Calculated properties

Q: What does GGA-PBEsol give for Ta4IrCo (P4/mcc)?
A: The density of states within about 0.4 eV of the Fermi level is 0.863 states/eV per atom.

Task: estimate the r²SCAN+rVV10 result for tetragonal AlCl₄F₄Rb₂Sc (I4/mmm, #139).
Answer: hole mass (harmonic mean over directions) 1.658 m_e

Q: What does BEEF-vdW give for Pt_Pd in tetragonal Ge₂PdSrZn (I4̄m2, #119) (1 of 5 replaced)?
A: The density of states within about 0.4 eV of the Fermi level is 0.339 states/eV per atom.

Task: estimate the HISS result for the (001) surface of PdAg2 (Pnma) (9.1 Å film) (remark: doubtful: it includes the strain energy of another functional's geometry).
Answer: surface energy 1.0 J/m2

Q: What does HSE give for cubic H₆IrMgNa (F4̄3m, #216)?
A: The calculated widest gap near the Fermi level is 4.667 eV and the calculated gap between filled and empty levels is 4.667 eV.

Task: estimate the r²SCAN+SOC result for the rhombohedral Ge₃Sn (112̄0) surface (R3̄, #148) (15.5 Å thick film).
Answer: density of states within about 0.2 eV of the Fermi level 0.295 states/eV per atom

Q: What does r²SCAN+D3(BJ) give for the (110) surface of SrTl (Pm-3m) (14.2 Å film)?
A: The density of states within about 0.2 eV of the Fermi level is 0.583 states/eV per atom.

Q: What does r²SCAN+D3(BJ) give for monoclinic Pt₂Se₁₀SnV₂ (Cm, #8)?
A: The net moment is 0.2 μB/atom.

Task: estimate the GGA-PBEsol result for the monoclinic Mg₂SSe₄Zn₃ (010) surface (Cm, #8) (4.0 Å thick film).
Answer: ionization energy 6.1 eV

Q: What does vdW-DF3-opt2 give for monoclinic NbO₄Ti (Cm, #8) (remark: doubtful: the result may have an error that comes from the set-up or the analysis)?
A: The density of states within about 0.4 eV of the Fermi level is 0.502 states/eV per atom.

Task: estimate the LDA result for the L12 Pd₃Ti (311) surface (7.0 Å thick film) (remark: doubtful: it includes the strain energy of another functional's geometry).
Answer: surface energy 2.5 J/m2

Q: What does N12 give for neutral Siᵢ in orthorhombic Al₃Pt₄SiSr₂ (C222, #21) (supercell size: 30 atoms, reference: pure elements) (remark: doubtful: it includes the strain energy of another functional's geometry)?
A: The defect formation energy is 1.2 eV.

Task: estimate the r²SCAN+D4 result for a nanosheet of monoclinic gallium monochloride (C2/m, #12) (4 monolayers).
Answer: ionization energy 4.8 eV

Task: estimate the r²SCAN+SOC result for B substituting for N (site 2 of 2) in Ti4AuN3 (P63/mmc) (5.56% B).
Answer: density of states within about 0.4 eV of the Fermi level 0.435 states/eV per atom

Task: estimate the HSE result for the monoclinic Cr₂Mg₂O₇ (110) surface (C2/m, #12) (9.9 Å thick film).
Answer: net moment 0.2 μB/atom

Task: estimate the vdW-DF-cx result for tetragonal PtRh₂Ru (I4̄m2, #119).
Answer: calculated band gap 0.0 eV

Task: estimate the PET-MAD-S 1.6 (machine-learned potential) result for hexagonal C₅Ta₂W₃ (P6̄m2, #187).
Answer: shear modulus (Hill average) 199.7 GPa, Young's modulus (Hill average) 487.5 GPa, elastic constant C11 571.5 GPa, elastic constant C12 144.3 GPa, elastic constant C13 146.4 GPa and elastic constant C33 599.0 GPa

Q: What does GAM give for monoclinic Ag₂Ga₂Zn₃ (C2/m, #12)?
A: The calculated band gap is 0.0 eV.

Q: What does HISS give for the tetragonal B₂CoCr₂ (101) surface (P4/mbm, #127) (6.5 Å thick film) (remark: doubtful: it includes the strain energy of another functional's geometry)?
A: The surface energy is 2.9 J/m2.

Q: What does PET-OMat-S (machine-learned potential) give for the rhombohedral Al₄Pt₂Rh (0001) surface (R3̄m, #166) (13.7 Å thick film)?
A: The surface energy is 1.3 J/m2.

Q: What does GGA-PBEsol give for orthorhombic RhTa (Pmma, #51)?
A: The density of states within about 0.4 eV of the Fermi level is 0.827 states/eV per atom.

Task: estimate the GGA-PBEsol result for RuCo2Ni (P4/mmm).
Answer: density of states within about 0.4 eV of the Fermi level 1.437 states/eV per atom, spin polarisation near the Fermi level -4.07 % and largest spin moment on one atom 1.250 μB

Q: What does LDA give for trigonal FFeSe (P3m1, #156)?
A: The calculated band gap is 0.0 eV.

Task: estimate the MS-PBEl result for neutral V_Pt in tetragonal IrPt (P4/nmm, #129) (Pt-rich limit, 32-atom supercell) (remark: doubtful: it includes the strain energy of another functional's geometry).
Answer: defect formation energy 1.5 eV